Calculated properties

Q: What does r2SCAN+rVV10 give for C9H15N3O6S (space group No. 2)?
A: The H–O nearest-neighbor distance is 0.98 Å, the H–N nearest-neighbor distance is 1.03 Å, the C–H nearest-neighbor distance is 1.08 Å, the C–O nearest-neighbor distance is 1.24 Å, the C–N nearest-neighbor distance is 1.36 Å and the nearest-neighbour spacing d(C–C) is 1.37 Å.